First-principles data

| Formula | Case | Method | Result |
|---|---|---|---|
| initially bare Cu(111), then modified (added Br: 6.1 per nm²) | recoil ejection of CuBr from the surface, kick along the outward normal to the group CuBr as a whole with ligands that it shared with its neighbours, which has 9 Cu-Cu and 2 Br-Cu bonds to the surface and whose Cu lies 2.03 Å below the highest atom, 0.66 nm² cell at 0 K, one trajectory after a recoil of 6.232 eV | r²SCAN molecular dynamics | largest displacement of any substrate atom when the CuBr fragment breaks free of the surface 2.35 Å |
| monolayer MoS2 with O substituting for S at 8.6 per nm² | recoil ejection of MoO from the surface, E_kick = 18.8 eV away from the surface along its normal, on MoO as a whole incl. bridging ligands, single run, 3 Mo-S, 2 Mo-O and 2 O-Mo anchoring bonds, Mo 1.63 Å below the topmost atom, 1.40 nm² cell, 0 K | r²SCAN molecular dynamics | largest displacement of any substrate atom when the MoO fragment breaks free of the surface 3.43 Å |
| AlN(0001) with a 75:25 NH2/NH3 termination of the top Al atoms | recoil ejection of NH2 from the surface, one run with NH2 recoiling as a unit at an initial 5.31 eV along the outward normal, bound to the surface by 1 N–Al bond, its N starting 0.57 Å below the uppermost atom, 1.00 nm² supercell at 0 K | r²SCAN molecular dynamics | largest displacement of any substrate atom when the NH2 fragment breaks free of the surface 0.53 Å |
| Si0.5Ge0.5(100)-(2×1) with one H on each dimer atom, then O added at 3.3 per nm² | recoil ejection of SiO from the surface, outward-normal kick to the whole SiO group incl. shared ligands, 3 Si-Ge and 1 O-Si bonds to the surface, Si 3.54 Å below the highest atom, 1.22 nm² cell, 0 K, one trajectory, 14.81 eV recoil | r²SCAN molecular dynamics | largest displacement of any substrate atom when the SiO fragment breaks free of the surface 1.76 Å |